{"formula": "MgZr2Ir3", "sg": "#123", "xc": "DFT-r2SCAN", "average partial charge on magnesium by Bader partitioning [e]": 1.62, "average partial charge on zirconium by Bader partitioning [e]": 1.76, "average partial charge on iridium by Bader partitioning [e]": -1.71}
{"formula": "SrRuGa", "sg": "P4/nmm", "xc": "DFT-r2SCAN", "average partial charge on strontium by Bader partitioning [e]": 1.25, "average partial charge on ruthenium by Bader partitioning [e]": -0.90, "average partial charge on gallium by Bader partitioning [e]": -0.36}
{"formula": "VAl14", "sg": "#136", "xc": "DFT-r2SCAN", "average partial charge on vanadium by Bader partitioning [e]": -0.06, "average partial charge on aluminum by Bader partitioning [e]": 0.00}
{"formula": "LaPd4Pt2", "sg": "I4/mmm", "xc": "DFT-r2SCAN", "average partial charge on lanthanum by Bader partitioning [e]": 1.66, "average partial charge on palladium by Bader partitioning [e]": -0.22, "average partial charge on platinum by Bader partitioning [e]": -0.38}
{"formula": "VAu", "sg": "C2/m", "xc": "DFT-r2SCAN", "average partial charge on vanadium by Bader partitioning [e]": 0.54, "average partial charge on gold by Bader partitioning [e]": -0.54}
{"formula": "Nb2SeSBr2", "sg": "#44", "xc": "DFT-r2SCAN", "average partial charge on niobium by Bader partitioning [e]": 1.45, "average partial charge on selenium by Bader partitioning [e]": -0.76, "average partial charge on sulfur by Bader partitioning [e]": -0.92, "average partial charge on bromine by Bader partitioning [e]": -0.61}
{"formula": "Y5Sn2Ge2", "sg": "#64", "xc": "DFT-r2SCAN", "average partial charge on yttrium by Bader partitioning [e]": 1.59, "average partial charge on tin by Bader partitioning [e]": -1.94, "average partial charge on germanium by Bader partitioning [e]": -2.03}
{"formula": "half-Heusler NbRuSb", "sg": "F-43m", "xc": "DFT-r2SCAN", "average partial charge on niobium by Bader partitioning [e]": 1.25, "average partial charge on ruthenium by Bader partitioning [e]": -1.10, "average partial charge on antimony by Bader partitioning [e]": -0.15}
{"formula": "C6H8O4", "sg": "#2", "xc": "r2SCAN+rVV10", "average partial charge on carbon by Bader partitioning [e]": 0.67, "average partial charge on hydrogen by Bader partitioning [e]": 0.09, "average partial charge on oxygen by Bader partitioning [e]": -1.19}
{"formula": "Ba2NiF6", "sg": "#139", "xc": "r2SCAN+U", "average partial charge on barium by Bader partitioning [e]": 1.72, "average partial charge on nickel by Bader partitioning [e]": 1.47, "average partial charge on fluorine by Bader partitioning [e]": -0.82}
{"formula": "Mg3Ga8", "sg": "#12", "xc": "DFT-r2SCAN", "average partial charge on magnesium by Bader partitioning [e]": 1.55, "average partial charge on gallium by Bader partitioning [e]": -0.58}
{"formula": "LaMg3Ag2", "sg": "#191", "xc": "DFT-r2SCAN", "average partial charge on lanthanum by Bader partitioning [e]": 1.35, "average partial charge on magnesium by Bader partitioning [e]": 1.22, "average partial charge on silver by Bader partitioning [e]": -2.50}
{"formula": "Ti2MnCoPt2Al2", "sg": "P-4m2", "xc": "DFT-r2SCAN", "average partial charge on titanium by Bader partitioning [e]": 1.48, "average partial charge on manganese by Bader partitioning [e]": -0.47, "average partial charge on cobalt by Bader partitioning [e]": -0.63, "average partial charge on platinum by Bader partitioning [e]": -2.81, "average partial charge on aluminum by Bader partitioning [e]": 1.88}
{"formula": "Cs3LiBr4", "sg": "#62", "xc": "r2SCAN+rVV10", "average partial charge on cesium by Bader partitioning [e]": 0.84, "average partial charge on lithium by Bader partitioning [e]": 0.89, "average partial charge on bromine by Bader partitioning [e]": -0.85}
{"formula": "HgAuUTe3", "sg": "Cmcm", "xc": "r2SCAN+rVV10", "average partial charge on mercury by Bader partitioning [e]": 0.12, "average partial charge on gold by Bader partitioning [e]": -0.50, "average partial charge on uranium by Bader partitioning [e]": 1.71, "average partial charge on tellurium by Bader partitioning [e]": -0.44}
{"formula": "omega-phase Zr", "xc": "DFT-r2SCAN", "average partial charge on zirconium by Bader partitioning [e]": 0.00}